Computed values

1. Sc7Bi [Fm-3m, #225]: r²SCAN DOS at E_F 1.02 per eV per atom
2. Sc3Pd4Al [I4/mmm, #139]: r²SCAN DOS at E_F 0.53 per eV per atom
3. CrPaOsO6 [P-31c]: r²SCAN+U V/N 12 A^3/atom
4. Cu3Ag [C2/m]: r²SCAN average imaginary part of the interband relative permittivity (800–2500 nm) 2.5
5. RaFe2P2 [I4/mmm, #139]: r²SCAN modulus of the Fe atomic spin moment with SO coupling 2.62 Bohr magnetons
6. C7H9N3O4 [P-1, #2]: r²SCAN+rVV10 energy offset between the first and second valence bands 0.04 eV
7. C3H14F2N2O13S2U2 [P21, #4]: r²SCAN+rVV10 shifted to the HSE06 gap refractive index n_b at 589 nm 1.64, RI at 589 nm (along a) 1.66, index of refraction at 589 nm for light polarized perpendicular to the ab-plane 1.72
8. Fe6PdPt5 [Immm, #71]: r²SCAN shear modulus G 84.3 GPa, E 223 GPa, Poisson coefficient 0.32, ρ_calc 14.1 g cm⁻³, B 210 GPa, universal anisotropy index (5G_V/G_R + K_V/K_R − 6) 0.94
9. Rb2KUS4 [P2/m, #10]: r²SCAN+rVV10 number of 4p electrons per rubidium atom in filled states 6.0, occupied Rb 4p band center relative to the valence band maximum -10.65 eV, number of 3p electrons per potassium atom in filled states 6.0, occupied K 3p band center relative to the valence band maximum -12.57 eV, number of 6d electrons per uranium atom in filled states 2.6, number of 5f electrons per uranium atom in filled states 2.8
10. LaAg4 [I4/mmm, #139]: r²SCAN worst-axis ρ_0λ 18.8 ×10⁻¹⁶ Ω m²
11. Rb2InHCl6 [Cm, #8]: r²SCAN+rVV10 shifted to the HSE06 gap n (λ = 589 nm, E at 25° to a) 1.70, refractive index n_b at 589 nm 1.71, refractive index at 589 nm at 14° to the c axis 1.73
12. Mn4Au2CN [P-3m1]: r²SCAN avg. Bader charge (Mn) 1.12 e, avg. Bader charge (Au) -0.68 e, avg. Bader charge (C) -1.49 e, avg. Bader charge (N) -1.62 e
13. La2Zn7Ge [P-4m2, #115]: r²SCAN shear modulus G 38.0 GPa, E 98.1 GPa, Poisson coefficient 0.29, ρ_calc 6.94 g cm⁻³, B 77.7 GPa, universal anisotropy index (5G_V/G_R + K_V/K_R − 6) 0.34
14. Li3AuGa2 [I41/amd, #141]: r²SCAN formation energy -0.5 eV/atom
15. SrPb2CrF8 [P-1, #2]: r²SCAN+U mean Cr spin magnetic moment including the spin polarization it induces 4 Bohr magnetons
16. Cs2RaNb2O7 [C2/m]: r²SCAN principal component of the electric field gradient at the cesium site 5.43 ×10²¹ V/m², asymmetry parameter η of the Cs EFG tensor 0.03, magnitude of e²qQ/h at the Cs site 0.450 MHz, highest zero-field quadrupole resonance frequency of the Cs nuclei 0.097 MHz, principal component of the electric field gradient at the radium site 4.62 ×10²¹ V/m², asymmetry parameter η of the Ra EFG tensor 0.02